O₃SbTl (P6₃22) | r²SCAN+rVV10 | G-modulus 26 GPa | Young's modulus of elasticity 64 GPa
Be₃Ni₂Si (R3̄m) | r2SCAN | G-modulus 80 GPa | Young's modulus of elasticity 208 GPa
BeRuSnTi (F4̄3m) | r2SCAN | G-modulus 25 GPa | Young's modulus of elasticity 70 GPa
BS₃Y₄ (Cmmm) | PBEsol | G-modulus 63 GPa | Young's modulus of elasticity 154 GPa
Ge₃Nd₂Zn₅ (P4mm) | r2SCAN | G-modulus 33 GPa | Young's modulus of elasticity 88 GPa
Ti2Pt9Sn (P4/mmm) | PBEsol | G-modulus 94 GPa | Young's modulus of elasticity 251 GPa
ordered K₀.₅Na₄.₅InO₄ (Pnma) | r2SCAN | G-modulus 27 GPa | Young's modulus of elasticity 69 GPa
O₄Pd₃Y (Pm3̄n) | PBEsol | G-modulus 37 GPa | Young's modulus of elasticity 106 GPa
BIrMg (P6₂22) | r2SCAN | G-modulus 80 GPa | Young's modulus of elasticity 210 GPa
F₆K₅MnNbO₅Zr (P4) | r²SCAN+U+rVV10 | G-modulus 39 GPa | Young's modulus of elasticity 102 GPa
MnFe3 (Fm-3m) | r2SCAN | G-modulus 33 GPa | Young's modulus of elasticity 92 GPa
CaMg₂Sb₂ (P3̄m1) | r2SCAN | G-modulus 30 GPa | Young's modulus of elasticity 72 GPa
LiAlSi7As2 (P63mc) | r2SCAN | G-modulus 40 GPa | Young's modulus of elasticity 100 GPa
CrGeO₅Y (Pbam) | r²SCAN+U | G-modulus 95 GPa | Young's modulus of elasticity 243 GPa
O₈W₃ (Cmmm) | r²SCAN+U | G-modulus 93 GPa | Young's modulus of elasticity 240 GPa
Mn₂Nd₂O₇ (P2₁) | r²SCAN+U | G-modulus 85 GPa | Young's modulus of elasticity 218 GPa
HgSb₂ (Pna2₁) | r2SCAN | G-modulus 16 GPa | Young's modulus of elasticity 42 GPa
Al₂AsGe₄Y₃Zn₂ (P2/m) | r2SCAN | G-modulus 51 GPa | Young's modulus of elasticity 127 GPa
In₂NiO₄ (P4₁22) | r²SCAN+U | G-modulus 52 GPa | Young's modulus of elasticity 142 GPa
CdMg₂Te₃ (P4₂/mmc) | r2SCAN | G-modulus 7 GPa | Young's modulus of elasticity 21 GPa
Li5Sr2Mg2O2F9 (P4mm) | r2SCAN | G-modulus 52 GPa | Young's modulus of elasticity 129 GPa
B2 MgRh | r2SCAN | G-modulus 66 GPa | Young's modulus of elasticity 170 GPa
CrN (P63/mmc) | r2SCAN | G-modulus 199 GPa | Young's modulus of elasticity 478 GPa [observed: CrN (Fm-3m): Young's modulus 400 GPa (298 K)]
O₈Os₃ (Cmmm) | r2SCAN | G-modulus 103 GPa | Young's modulus of elasticity 272 GPa
Sr2AlSn3 (R3m) | r2SCAN | G-modulus 28 GPa | Young's modulus of elasticity 68 GPa
ErHg₂In (Fm3̄m) | LDA | G-modulus 24 GPa | Young's modulus of elasticity 65 GPa
O₁₄V₂W₃ (P2₁/c) | r²SCAN+U | G-modulus 41 GPa | Young's modulus of elasticity 99 GPa
La₂OTh (P4/nmm) | r²SCAN+rVV10 | G-modulus 40 GPa | Young's modulus of elasticity 97 GPa
Ag₄AsPSe₆ (Cm) | r2SCAN | G-modulus 13 GPa | Young's modulus of elasticity 35 GPa
CuGe₂O₆Pb (Pbca) | r²SCAN+U | G-modulus 42 GPa | Young's modulus of elasticity 111 GPa
O₁₀Sr₄Zr₃ (Pbca) | r2SCAN | G-modulus 73 GPa | Young's modulus of elasticity 187 GPa
C₄Ti₂VW (P2/m) | r2SCAN | G-modulus 224 GPa | Young's modulus of elasticity 541 GPa